First-principles data

| Compound | Space group | Case | Functional | Result |
|---|---|---|---|---|
| Cs<sub>2</sub>MgH<sub>2</sub>F<sub>2</sub> | I4/mmm, #139 | +1.5% strain applied along the [001] axis | GGA-PBE | calculated bandgap 3.80 eV |
| ordered Hf<sub>0.5</sub>Zr<sub>0.5</sub>O<sub>2</sub> | P-4m2, #115 | uniaxially strained by +3% along [110], zero transverse strain | GGA-PBE | calculated smallest valence-to-conduction band gap at the same k-point 4.087 eV |
| TiMoSe<sub>2</sub>O<sub>2</sub> | P-6m2, #187 | - | PBE+D3(BJ) | formation enthalpy -1.19 eV atom⁻¹ |
| CrMnO<sub>3</sub> | R3, #146 | - | PET-OMat-S (machine-learned potential) | wavenumber of the lowest-lying optical phonon at the Brillouin zone centre (negative if imaginary) 169.8 1/cm |